DFT results

crystal & case & theory & remark & change in enthalpy on reaction, ΔH, at 298 K [eV] \\
\hline
reaction Ir(acac)(CO)2(g) + 1/2 chd(g) → Ir(s) + Hacac(g) + 1/2 C6H6(g) + 2 CO(g) & Hacac: acetylacetone (enol), acac: acetylacetonate, chd: 1,3-cyclohexadiene & ωB97M-V with measured sublimation enthalpies & this method missed its lab check & 0.30 \\
reaction MoCl5(g) + 5/2 H2(g) → Mo(s) + 5 HCl(g) & - & ωB97M-V with measured sublimation enthalpies & this method missed its lab check & -1.13 \\
reaction RuCl2(CO)3(g) + 3 N2O(g) → Ru(s) + 3 CO2(g) + Cl2(g) + 3 N2(g) & - & CCSD(T) with measured sublimation enthalpies & - & -8.45 \\
reaction Ni(dmap)2(g) + 2 SiH3N(CH3)2(g) → NiSi2(s) + CH3N(CH3)CH2C(CH3)O(g) + CH3CHCH2(g) + 3 CH3NCH2(g) + 4 H2(g) + H2O(g) & dmap: 1-dimethylamino-2-propoxide & ωB97M(2) with measured sublimation enthalpies and rev-vdW-DF2's formation energy of the solid & the same calculation in ωB97M-V missed its lab check & 3.53 \\
TiSi2(s) formation via TiF4(g) + 8 SiHCl3(g) → TiSi2(s) + 4 SiCl4(g) + 2 SiF2(g) + 8 HCl(g) & - & ωB97M(2) with measured sublimation enthalpies and rev-vdW-DF2's formation energy of the solid & the same calculation in ωB97M-V missed its lab check & 7.40 \\
reaction 3 Mo(PF3)6(g) + 2 SiH2I2(g) → Mo3Si(s) + SiI4(g) + 18 PF3(g) + 2 H2(g) & - & ωB97M-V with measured sublimation enthalpies and rev-vdW-DF2's formation energy of the solid & this method missed its lab check & 5.33 \\
reaction 3 Ir(CH2CHCH2)(CO)3(g) + 5 SiH3CH3(g) → Ir3Si5(s) + 3 CH3CHCH2(g) + 5/2 C2H4(g) + 9 CO(g) + 17/2 H2(g) & - & ωB97M(2) with measured sublimation enthalpies and rev-vdW-DF2's formation energy of the solid & the same calculation in ωB97M-V missed its lab check & 2.95 \\
the reaction 2 Co(CH2CHCH2)(CO)3(g) + SiH2Cl2(g) → Co2Si(s) + C2H4(g) + 2 C2H2(g) + 6 CO(g) + H2(g) + 2 HCl(g) & - & ωB97M(2) with measured sublimation enthalpies and rev-vdW-DF2's formation energy of the solid & the same calculation in ωB97M-V missed its lab check & 11.74 \\
reaction Rh(cod)Cp(g) + 13 HCOOH(g) → Rh(s) + 26 CO(g) + 43/2 H2(g) & cod: 1,5-cyclooctadiene & CCSD(T) with measured sublimation enthalpies & - & 18.47 \\
reaction Cu(P(CH3)3)Cp(g) → Cu(s) + P(CH3)3(g) + 5/2 C2H2(g) & - & ωB97M(2) with measured sublimation enthalpies & the same calculation in ωB97M-V missed its lab check & 4.96 \\
reaction Ta(CH3O)5(g) + 2 SiH4(g) → TaSi2(s) + 5 CO(g) + 23/2 H2(g) & - & CCSD(T) with measured sublimation enthalpies and rev-vdW-DF2's formation energy of the solid & - & 6.76 \\
reaction Cu(acac)2(g) + 4 Al(C2H5)3(g) → CuAl2(s) + 2 Al(C2H5)2(acac)(g) + 8 C2H4(g) + 4 H2(g) & acac: acetylacetonate & ωB97M(2) with measured sublimation enthalpies and rev-vdW-DF2's formation energy of the solid & the same calculation in ωB97M-V missed its lab check & 0.90 \\